Calculated properties

rhombohedral KS2Sc (R-3m) by HSE06 -> calculated band gap 2.8 eV
orthorhombic Cs2PdCl4 (cesium tetrachloropalladate(II)) (Cmce) by r²SCAN+rVV10 -> calculated band gap 1.2 eV
Be2AlSi2O7F (P312) by DD-r²SCANH -> calculated band gap 10.6 eV
tetragonal F4GaIn (P4/mbm) by HSE06 -> calculated band gap 4.0 eV
CuZn2GaTe4 (I-42m) by DD-r²SCANH with spin-orbit coupling -> calculated band gap 1.6 eV
tetragonal CLi3Nd (P4mm) by r²SCAN+rVV10 (remark: 4f levels left out) -> calculated band gap 0.0 eV
triclinic C2ClNS5 (P1) by HSE06 -> calculated band gap 1.6 eV
CsSr2ReO6 (Pc) by r²SCAN -> calculated band gap 2.5 eV